[PBEsol + Boltzmann transport with a constant relaxation time] RuB2 in Pmmn, r2SCAN structure, axes a < c < b (remark: the same calculation in r2SCAN missed its lab check on Hall coefficients for a constant mean free path; a component's sign depends on the scattering that is assumed): weak-field ordinary Hall coefficient at 295 K with the magnetic field along the a axis = 0.695 ×10⁻¹⁰ m³/C, initial slope dρ_H/dB of the ordinary Hall resistivity for B ∥ b at 295 K (negative if electron-like) = 2.94 ×10⁻¹⁰ m³/C, low-field ordinary Hall coeff. (295 K, B ∥ c, n-type negative) = 6.42 ×10⁻¹⁰ m³/C, direction-averaged ordinary low-field Hall coefficient RH at 295 K (negative for electrons) = 3.35 ×10⁻¹⁰ m³/C
[PBEsol + Boltzmann transport with a constant relaxation time] LaMgAg in P-62m, No. 189, r2SCAN lattice parameters and atomic positions (remark: the same calculation in r2SCAN missed its lab check on Hall coefficients for a constant mean free path): weak-field ordinary Hall coefficient at 295 K with the magnetic field along the a axis = 0.222 ×10⁻¹⁰ m³/C, low-field ordinary Hall coeff. (295 K, B ∥ c, n-type negative) = 8.94 ×10⁻¹⁰ m³/C, direction-averaged ordinary low-field Hall coefficient RH at 295 K (negative for electrons) = 3.13 ×10⁻¹⁰ m³/C
[r2SCAN + spin-orbit coupling + Boltzmann transport with a constant relaxation time] YCoGa5 in P4/mmm, r2SCAN structure (remark: the same calculation in r2SCAN missed its lab check on Hall coefficients for a constant mean free path; the mean Hall coefficient's sign depends on the scattering that is assumed): weak-field ordinary Hall coefficient at 295 K with the magnetic field along the a axis = 0.591 ×10⁻¹⁰ m³/C, low-field ordinary Hall coeff. (295 K, B ∥ c, n-type negative) = -2.46 ×10⁻¹⁰ m³/C, direction-averaged ordinary low-field Hall coefficient RH at 295 K (negative for electrons) = -0.426 ×10⁻¹⁰ m³/C
[r2SCAN + Boltzmann transport with a constant relaxation time] PtTl2 in I4/mcm, No. 140, r2SCAN lattice parameters and atomic positions (remark: this method missed its lab check on Hall coefficients for a constant mean free path; a component's sign depends on the scattering that is assumed): weak-field ordinary Hall coefficient at 295 K with the magnetic field along the a axis = 1.26 ×10⁻¹⁰ m³/C, low-field ordinary Hall coeff. (295 K, B ∥ c, n-type negative) = -2.97 ×10⁻¹⁰ m³/C, direction-averaged ordinary low-field Hall coefficient RH at 295 K (negative for electrons) = -0.150 ×10⁻¹⁰ m³/C
[PBEsol + Boltzmann transport with electron-phonon scattering] LiIrIn2 in Fm-3m, No. 225 (remark: the same calculation in r2SCAN missed its lab check on Hall coefficients for a constant mean free path): weak-field ordinary Hall coefficient at 295 K = 1.42 ×10⁻¹⁰ m³/C, 295 K carrier Hall mobility (phonon scattering only) = 16 cm² V⁻¹ s⁻¹
[HSE06 + Boltzmann transport with a constant relaxation time] L12 MgAg3, r2SCAN lattice parameters and atomic positions (remark: the same calculation in r2SCAN missed its lab check on Hall coefficients for a constant mean free path): weak-field ordinary Hall coefficient at 295 K = -0.459 ×10⁻¹⁰ m³/C
[r2SCAN + spin-orbit coupling + Boltzmann transport with a constant relaxation time] ZrP in Fm-3m, r2SCAN structure (remark: the same calculation in r2SCAN missed its lab check on Hall coefficients for a constant mean free path): weak-field ordinary Hall coefficient at 295 K = -2.06 ×10⁻¹⁰ m³/C
[PBEsol + Boltzmann transport with a constant mean free path] Pd2Ga in Pnma, r2SCAN structure, axes b < a < c (remark: the same calculation in r2SCAN missed its lab check): weak-field ordinary Hall coefficient at 295 K with the magnetic field along the a axis = 0.838 ×10⁻¹⁰ m³/C, initial slope dρ_H/dB of the ordinary Hall resistivity for B ∥ b at 295 K (negative if electron-like) = 0.119 ×10⁻¹⁰ m³/C, low-field ordinary Hall coeff. (295 K, B ∥ c, n-type negative) = 1.15 ×10⁻¹⁰ m³/C, direction-averaged ordinary low-field Hall coefficient RH at 295 K (negative for electrons) = 0.702 ×10⁻¹⁰ m³/C
[LAK + Boltzmann transport with a constant mean free path] Ta5GeB2 in I4/mcm, No. 140, r2SCAN lattice parameters and atomic positions (remark: the same calculation in r2SCAN missed its lab check): weak-field ordinary Hall coefficient at 295 K with the magnetic field along the a axis = 4.51 ×10⁻¹⁰ m³/C, low-field ordinary Hall coeff. (295 K, B ∥ c, n-type negative) = 4.51 ×10⁻¹⁰ m³/C, direction-averaged ordinary low-field Hall coefficient RH at 295 K (negative for electrons) = 4.51 ×10⁻¹⁰ m³/C
[LAK + Boltzmann transport with a constant relaxation time] Ca5Pd2 in C2/c, No. 15, r2SCAN-optimized geometry with lattice parameters b < c < a (remark: the same calculation in r2SCAN missed its lab check on Hall coefficients for a constant mean free path): direction-averaged ordinary low-field Hall coefficient RH at 295 K (negative for electrons) = -4.51 ×10⁻¹⁰ m³/C
[LAK + Boltzmann transport with a constant mean free path] hexagonal copper monosulfide, r2SCAN lattice parameters and atomic positions (remark: the same calculation in r2SCAN missed its lab check; so anisotropic that a polycrystal's value can lie far from the mean): weak-field ordinary Hall coefficient at 295 K with the magnetic field along the a axis = 3.92 ×10⁻¹⁰ m³/C, low-field ordinary Hall coeff. (295 K, B ∥ c, n-type negative) = 6.52 ×10⁻¹⁰ m³/C, direction-averaged ordinary low-field Hall coefficient RH at 295 K (negative for electrons) = 4.79 ×10⁻¹⁰ m³/C
[r2SCAN + spin-orbit coupling + Boltzmann transport with a constant mean free path] ε-NiIn in P6/mmm, No. 191, r2SCAN lattice parameters and atomic positions (remark: the same calculation in r2SCAN missed its lab check; so anisotropic that a polycrystal's value can lie far from the mean): weak-field ordinary Hall coefficient at 295 K with the magnetic field along the a axis = 1.33 ×10⁻¹⁰ m³/C, low-field ordinary Hall coeff. (295 K, B ∥ c, n-type negative) = -15.0 ×10⁻¹⁰ m³/C, direction-averaged ordinary low-field Hall coefficient RH at 295 K (negative for electrons) = -4.13 ×10⁻¹⁰ m³/C
[r2SCAN + Boltzmann transport with a constant mean free path] LaIrP in I41md, No. 109, r2SCAN lattice parameters and atomic positions (remark: this method missed its lab check; a component's sign depends on the scattering that is assumed): weak-field ordinary Hall coefficient at 295 K with the magnetic field along the a axis = 2.65 ×10⁻¹⁰ m³/C, low-field ordinary Hall coeff. (295 K, B ∥ c, n-type negative) = 1.02 ×10⁻¹⁰ m³/C, direction-averaged ordinary low-field Hall coefficient RH at 295 K (negative for electrons) = 2.10 ×10⁻¹⁰ m³/C
[r2SCAN + Boltzmann transport with a constant mean free path] Ca3Ag2Al7 in R-3m, No. 166, r2SCAN lattice parameters and atomic positions (remark: this method missed its lab check; the mean Hall coefficient's sign depends on the scattering that is assumed; the bands' parts of the mean Hall coefficient nearly cancel, so unequal scattering could change even its sign): weak-field ordinary Hall coefficient at 295 K with the magnetic field along the a axis = -0.962 ×10⁻¹⁰ m³/C, low-field ordinary Hall coeff. (295 K, B ∥ c, n-type negative) = 1.66 ×10⁻¹⁰ m³/C, direction-averaged ordinary low-field Hall coefficient RH at 295 K (negative for electrons) = -0.088 ×10⁻¹⁰ m³/C
[PBEsol + Boltzmann transport with a constant relaxation time] Lu4Rh7Ge6 in Im-3m, No. 229, r2SCAN lattice parameters and atomic positions (remark: the same calculation in r2SCAN missed its lab check on Hall coefficients for a constant mean free path; the mean Hall coefficient's sign depends on the scattering that is assumed): weak-field ordinary Hall coefficient at 295 K = 0.148 ×10⁻¹⁰ m³/C
[r2SCAN + spin-orbit coupling + Boltzmann transport with a constant mean free path] ZrMoGe in Pnma, No. 62, geometry optimized at the r²SCAN level, axis convention b < a < c (remark: the same calculation in r2SCAN missed its lab check; a component's sign depends on the scattering that is assumed): weak-field ordinary Hall coefficient at 295 K with the magnetic field along the a axis = 1.55 ×10⁻¹⁰ m³/C, initial slope dρ_H/dB of the ordinary Hall resistivity for B ∥ b at 295 K (negative if electron-like) = -3.04 ×10⁻¹⁰ m³/C, low-field ordinary Hall coeff. (295 K, B ∥ c, n-type negative) = -0.954 ×10⁻¹⁰ m³/C, direction-averaged ordinary low-field Hall coefficient RH at 295 K (negative for electrons) = -0.816 ×10⁻¹⁰ m³/C
[PBEsol + Boltzmann transport with a constant relaxation time] ScRe2 in P63/mmc, No. 194, r2SCAN lattice parameters and atomic positions (remark: the same calculation in r2SCAN missed its lab check on Hall coefficients for a constant mean free path; the mean Hall coefficient's sign depends on the scattering that is assumed): weak-field ordinary Hall coefficient at 295 K with the magnetic field along the a axis = -0.247 ×10⁻¹⁰ m³/C, low-field ordinary Hall coeff. (295 K, B ∥ c, n-type negative) = 5.86 ×10⁻¹⁰ m³/C, direction-averaged ordinary low-field Hall coefficient RH at 295 K (negative for electrons) = 1.79 ×10⁻¹⁰ m³/C
[r2SCAN + spin-orbit coupling + Boltzmann transport with a constant mean free path] Sc3RuC4 in C2/m, r2SCAN structure, axes b < c < a (remark: the same calculation in r2SCAN missed its lab check; the mean Hall coefficient's sign depends on the scattering that is assumed; so anisotropic that a polycrystal's value can lie far from the mean): direction-averaged ordinary low-field Hall coefficient RH at 295 K (negative for electrons) = 0.279 ×10⁻¹⁰ m³/C
[LAK + Boltzmann transport with a constant relaxation time] LuCuAs2 in P4/nmm, No. 129, r2SCAN lattice parameters and atomic positions (remark: the same calculation in r2SCAN missed its lab check on Hall coefficients for a constant mean free path; the mean Hall coefficient's sign depends on the scattering that is assumed; so anisotropic that a polycrystal's value can lie far from the mean): weak-field ordinary Hall coefficient at 295 K with the magnetic field along the a axis = -10.5 ×10⁻¹⁰ m³/C, low-field ordinary Hall coeff. (295 K, B ∥ c, n-type negative) = 0.405 ×10⁻¹⁰ m³/C, direction-averaged ordinary low-field Hall coefficient RH at 295 K (negative for electrons) = -6.88 ×10⁻¹⁰ m³/C
[r2SCAN + Boltzmann transport with a constant relaxation time] face-centered cubic iridium, r2SCAN lattice parameters and atomic positions (remark: this method missed its lab check on Hall coefficients for a constant mean free path; the mean Hall coefficient's sign depends on the scattering that is assumed): weak-field ordinary Hall coefficient at 295 K = 0.377 ×10⁻¹⁰ m³/C
[LAK + Boltzmann transport with a constant relaxation time] LaZn2Al2 in I4/mmm, No. 139, r2SCAN lattice parameters and atomic positions (remark: the same calculation in r2SCAN missed its lab check on Hall coefficients for a constant mean free path; a component's sign depends on the scattering that is assumed): weak-field ordinary Hall coefficient at 295 K with the magnetic field along the a axis = 4.93 ×10⁻¹⁰ m³/C, low-field ordinary Hall coeff. (295 K, B ∥ c, n-type negative) = -0.024 ×10⁻¹⁰ m³/C, direction-averaged ordinary low-field Hall coefficient RH at 295 K (negative for electrons) = 3.28 ×10⁻¹⁰ m³/C
[LAK + Boltzmann transport with a constant mean free path] HfNiGe in Pnma, No. 62, geometry optimized at the r²SCAN level, axis convention b < a < c (remark: the same calculation in r2SCAN missed its lab check; so anisotropic that a polycrystal's value can lie far from the mean): weak-field ordinary Hall coefficient at 295 K with the magnetic field along the a axis = -182 ×10⁻¹⁰ m³/C, initial slope dρ_H/dB of the ordinary Hall resistivity for B ∥ b at 295 K (negative if electron-like) = 17.7 ×10⁻¹⁰ m³/C, low-field ordinary Hall coeff. (295 K, B ∥ c, n-type negative) = 110 ×10⁻¹⁰ m³/C, direction-averaged ordinary low-field Hall coefficient RH at 295 K (negative for electrons) = -18.1 ×10⁻¹⁰ m³/C
[PBEsol + Boltzmann transport with a constant mean free path] Zr2Au in I4/mmm, No. 139, r2SCAN lattice parameters and atomic positions (remark: the same calculation in r2SCAN missed its lab check; the lattice has imaginary phonons at 295 K in one or more functionals): weak-field ordinary Hall coefficient at 295 K with the magnetic field along the a axis = 1.60 ×10⁻¹⁰ m³/C, low-field ordinary Hall coeff. (295 K, B ∥ c, n-type negative) = -1.06 ×10⁻¹⁰ m³/C, direction-averaged ordinary low-field Hall coefficient RH at 295 K (negative for electrons) = 0.713 ×10⁻¹⁰ m³/C
[HSE06 + Boltzmann transport with a constant relaxation time] orthorhombic TiNiSi, geometry optimized at the r²SCAN level, axis convention b < a < c (remark: the same calculation in r2SCAN missed its lab check on Hall coefficients for a constant mean free path): weak-field ordinary Hall coefficient at 295 K with the magnetic field along the a axis = -202 ×10⁻¹⁰ m³/C, initial slope dρ_H/dB of the ordinary Hall resistivity for B ∥ b at 295 K (negative if electron-like) = 56.1 ×10⁻¹⁰ m³/C, low-field ordinary Hall coeff. (295 K, B ∥ c, n-type negative) = -2.51 ×10⁻¹⁰ m³/C, direction-averaged ordinary low-field Hall coefficient RH at 295 K (negative for electrons) = -49.4 ×10⁻¹⁰ m³/C
[LAK + Boltzmann transport with a constant mean free path] B2 YAg, r2SCAN lattice parameters and atomic positions (remark: the same calculation in r2SCAN missed its lab check): weak-field ordinary Hall coefficient at 295 K = 1.02 ×10⁻¹⁰ m³/C
[HSE06 + Boltzmann transport with a constant mean free path] LaCuSb2 in P4/nmm, No. 129, r2SCAN lattice parameters and atomic positions (remark: the same calculation in r2SCAN missed its lab check; without dispersion, so weakly bound layers or chains may lie too far apart; the mean Hall coefficient's sign depends on the scattering that is assumed; so anisotropic that a polycrystal's value can lie far from the mean): weak-field ordinary Hall coefficient at 295 K with the magnetic field along the a axis = 10.0 ×10⁻¹⁰ m³/C, low-field ordinary Hall coeff. (295 K, B ∥ c, n-type negative) = 6.57 ×10⁻¹⁰ m³/C, direction-averaged ordinary low-field Hall coefficient RH at 295 K (negative for electrons) = 8.88 ×10⁻¹⁰ m³/C
[LAK + Boltzmann transport with a constant mean free path] B2 ZrRu, r2SCAN lattice parameters and atomic positions (remark: the same calculation in r2SCAN missed its lab check): weak-field ordinary Hall coefficient at 295 K = 2.70 ×10⁻¹⁰ m³/C
[LAK + Boltzmann transport with a constant mean free path] Ti3B4 in Immm, No. 71, crystal structure from r²SCAN, cell edges a, b, c in order of increasing length (remark: the same calculation in r2SCAN missed its lab check; so anisotropic that a polycrystal's value can lie far from the mean): weak-field ordinary Hall coefficient at 295 K with the magnetic field along the a axis = 3.71 ×10⁻¹⁰ m³/C, initial slope dρ_H/dB of the ordinary Hall resistivity for B ∥ b at 295 K (negative if electron-like) = 0.929 ×10⁻¹⁰ m³/C, low-field ordinary Hall coeff. (295 K, B ∥ c, n-type negative) = -0.511 ×10⁻¹⁰ m³/C, direction-averaged ordinary low-field Hall coefficient RH at 295 K (negative for electrons) = 1.38 ×10⁻¹⁰ m³/C
[r2SCAN + spin-orbit coupling + Boltzmann transport with a constant mean free path] Na2AuSn3 in P63/mmc, No. 194, r2SCAN lattice parameters and atomic positions (remark: the same calculation in r2SCAN missed its lab check; the mean Hall coefficient's sign depends on the scattering that is assumed): weak-field ordinary Hall coefficient at 295 K with the magnetic field along the a axis = -12.9 ×10⁻¹⁰ m³/C, low-field ordinary Hall coeff. (295 K, B ∥ c, n-type negative) = 14.7 ×10⁻¹⁰ m³/C, direction-averaged ordinary low-field Hall coefficient RH at 295 K (negative for electrons) = -3.70 ×10⁻¹⁰ m³/C
[HSE06 + Boltzmann transport with a constant relaxation time] MgIn3 in Pm-3m, No. 221, r2SCAN lattice parameters and atomic positions (remark: the same calculation in r2SCAN missed its lab check on Hall coefficients for a constant mean free path; the mean Hall coefficient's sign depends on the scattering that is assumed): weak-field ordinary Hall coefficient at 295 K = -0.107 ×10⁻¹⁰ m³/C
[PBEsol + Boltzmann transport with a constant relaxation time] NbReSi in Ima2, No. 46, r2SCAN-relaxed structure, c < a < b (remark: the same calculation in r2SCAN missed its lab check on Hall coefficients for a constant mean free path; the mean Hall coefficient's sign depends on the scattering that is assumed): weak-field ordinary Hall coefficient at 295 K with the magnetic field along the a axis = 5.62 ×10⁻¹⁰ m³/C, initial slope dρ_H/dB of the ordinary Hall resistivity for B ∥ b at 295 K (negative if electron-like) = -12.8 ×10⁻¹⁰ m³/C, low-field ordinary Hall coeff. (295 K, B ∥ c, n-type negative) = 0.019 ×10⁻¹⁰ m³/C, direction-averaged ordinary low-field Hall coefficient RH at 295 K (negative for electrons) = -2.38 ×10⁻¹⁰ m³/C
[r2SCAN + Boltzmann transport with a constant relaxation time] TaOsTe4 in Pmn21, No. 31, crystal structure from r²SCAN, cell edges a, b, c in order of increasing length (remark: this method missed its lab check on Hall coefficients for a constant mean free path; without dispersion, so weakly bound layers or chains may lie too far apart; so anisotropic that a polycrystal's value can lie far from the mean): weak-field ordinary Hall coefficient at 295 K with the magnetic field along the a axis = 31.3 ×10⁻¹⁰ m³/C, initial slope dρ_H/dB of the ordinary Hall resistivity for B ∥ b at 295 K (negative if electron-like) = 15.2 ×10⁻¹⁰ m³/C, low-field ordinary Hall coeff. (295 K, B ∥ c, n-type negative) = 10.8 ×10⁻¹⁰ m³/C, direction-averaged ordinary low-field Hall coefficient RH at 295 K (negative for electrons) = 19.1 ×10⁻¹⁰ m³/C